Computed values

We ran PET-OMat-S (machine-learned potential) on Pd12AuSn3 [P4/mmm] (+2% uniaxial strain along [001], other dimensions held) and found that its energy relative to the unstrained structure is 3.629 meV atom⁻¹ and its axial stress under uniaxial loading (tensile positive) is 3.483 GPa.
We ran PET-OMAD-S (machine-learned potential) on tetragonal CaNi$_2$As$_2$ [P4/nmm] ((001) plane strained biaxially by -4.5%, remaining dimensions unchanged) and found that its energy relative to the unstrained structure is 50.03 meV atom⁻¹ and its average in-plane normal stress (+ tensile, − compressive) is -12.45 GPa.
When tetragonal MnPb$_2$ [I4/mcm] is calculated with DFT-PBEsol (remark: not the ground state), the density is 11.60 g/cm3, the average nearest-neighbor distance ⟨d$_{NN}$⟩ is 2.890 Å, the a-axis length is 6.935 Å, the c-axis lattice parameter is 5.586 Å and the average distance from the Pb site to its 15 nearest neighbors is 3.374 Å.
We ran DFT-HSE06 on orthorhombic NiPtSi$_4$ [P2$_1$2$_1$2] (remark: without LO-TO splitting) and found that its top zone-centre optical mode is 458 cm⁻¹.
We ran optB88-vdW on monoclinic TiTa$_2$NbS$_8$ [P2/m] (under +5.4% shear between [100] and [001]) and found that its DOS within ~0.4 eV of E$_F$ is 0.496 states/eV per atom.
When orthorhombic Cr$_3$Co [Cmcm] is calculated with DFT-r2SCAN (remark: doubtful: it includes the strain energy of another functional's geometry), the formation energy from the elements is 0.17 eV per atom.
We ran DFT-PBEsol on hexagonal BaRu$_3$Ni$_2$ [P6/mmm] and found that its DOS within ~0.2 eV of E$_F$ is 1.532 states/eV per atom, its Hill-averaged shear modulus G$_H$ is 33.58 GPa, its E$_{VRH}$ is 94.31 GPa, its C$_{11}$ is 191.6 GPa, its C$_{12}$ is 165.7 GPa and its C$_{13}$ is 126.8 GPa.
We ran DFT-PBEsol on Ni3Zn3Ga2 [Pmmm] and found that its mean atomic volume is 12.3 Å3/atom.
When monoclinic In$_3$Au$_2$Sb$_5$ [C2/m] is calculated with DFT-PBEsol, the mean atomic volume is 25.5 Å3/atom.
We ran PET-OMat-S (machine-learned potential) on rhombohedral Zr$_3$TaC$_2$N$_2$ [R$\bar{3}$m] ((0001) biaxial strain, ε = +1%) and found that its energy relative to the unstrained structure is 3.351 meV atom⁻¹ and its average in-plane normal stress (+ tensile, − compressive) is 4.400 GPa.
We ran DFT-r2SCAN on trigonal BaGd$_2$Se$_3$ [P$\bar{3}$m1] (remark: not the ground state) and found that its minimum optical phonon frequency ω$_{min}$ at the Γ point (imaginary modes negative) is 74.48 cm⁻¹.
We ran r²SCAN+rVV10 on Re2MoTe6 [C2/m] (at 2 GPa) and found that its a-axis length is 17.10 Å, its b-axis length is 3.418 Å, its c-axis lattice parameter is 7.988 Å, its density is 9.500 g/cm3, its average nearest-neighbor distance ⟨d$_{NN}$⟩ is 2.652 Å and its minimum first-shell coordination distance d$_{min}$ of Mo is 2.739 Å.
We ran r²SCAN+D3(BJ) on triclinic C$_4$H$_{10}$N$_4$Se$_2$ [P$\bar{1}$] (pressurized to 4 GPa) (remark: doubtful: the cell isn't fully relaxed) and found that its mean atomic volume is 8.7 Å3/atom.
When tetragonal SnGeSe [P4/nmm] is calculated with PET-MAD-S 1.6 (machine-learned potential), the minimum optical phonon frequency ω$_{min}$ at the Γ point (imaginary modes negative) is -107.2 cm⁻¹.
We ran vdW-DF2 on tetragonal FePtZnCu [I$\bar{4}$m2] and found that its formation energy from the elements is -0.12 eV per atom.
When tetragonal Y$_2$ZrIr$_3$ [P4/mmm] ((001) biaxial strain, ε = +1%) is calculated with DFT-r2SCAN, the strain component in the direction normal to (001) is -0.795 %.
We ran DFT-r2SCAN on Ti4InSiN2 [P-6m2] and found that its DOS within ~0.2 eV of E$_F$ is 0.507 states/eV per atom.
When trigonal Co$_3$Pt$_2$ [P$\bar{3}$m1] ((0001) biaxial strain, ε = -1.5%) is calculated with DFT-PBEsol, the average in-plane normal stress (+ tensile, − compressive) is -8.979 GPa.
When monoclinic ClF [P2$_1$/c] is calculated with r²SCAN+D3(BJ), the mean atomic volume is 17.9 Å3/atom.
We ran DFT-HSE06 on Zr4Rh4SbAs3 [P-43m] (-2.25% uniaxial strain along [001]) and found that its mean atomic volume is 18.8 Å3/atom.
We ran PET-OMat-S (machine-learned potential) on rhombohedral ordered Hg$_{0.6}$Cd$_{0.4}$Se [R$\bar{3}$m] and found that its formation energy from the elements is -0.21 eV per atom.
When orthorhombic SrPbPI [Pmm2] is calculated with r²SCAN+rVV10, the E$_{onset}$ (α = 10 μm⁻¹) is 1.734 eV, the reflectance R at λ = 589 nm is 23.11 %, the refractive index at a wavelength of 589 nm is 2.736, the imaginary refractive index (589 nm) is 0.526, the refractive index at a wavelength of 193 nm is 1.351 and the imaginary refractive index (193 nm) is 1.306.
We ran DFT-r2SCAN on tetragonal La$_5$Ag$_4$Al [P4/mmm] and found that its DOS within ~0.2 eV of E$_F$ is 0.822 states/eV per atom.
We ran DFT (LDA) on chalcopyrite CuAlSe$_2$ and found that its calculated minimum direct band gap is 0.845 eV. In the lab, it shows a band gap of 2.67 eV (direct).